Computed values

[r²SCAN+rVV10] a-Al2O3 with OH coverage of 7.2 nm⁻², surface Al atom (bonded to 5 O, and to O of the adsorbate; 1.9 Å below the adsorbate-free surface's top heavy atom) beside intact adsorbed benzaldehyde, coverage 0.90 per nm² (remark: one small patch, and a learned potential made the glass; the surface is metastable, as it has a lower form): minimum Al–O bond length = 1.82 angstrom, d_max(Al–O) = 2.13 angstrom, Al(surface)-O(adsorbate) bond distance = 2.00 angstrom